Computed values

Q: What does HISS give for RuPtCuAl (space group F4̄3m) (remark: without LO-TO splitting)?
A: The highest optical phonon frequency at Γ is 315 cm-1.

Q: What does GGA-PBEsol give for ZnAlBO4 (space group I-4) (at 4 GPa) (remark: without LO-TO splitting)?
A: The highest optical phonon frequency at Γ is 957 cm-1.

Task: estimate the GGA-PBEsol result for Fr₂MoCuI₆ (space group Fm3̄m) (remark: not the ground state; without LO-TO splitting).
Answer: highest optical phonon frequency at Γ 168 cm-1

Q: What does PET-OMat-S (machine-learned potential) give for HfZrAl (space group P63/mmc) (remark: without LO-TO splitting)?
A: The highest optical phonon frequency at Γ is 292 cm-1.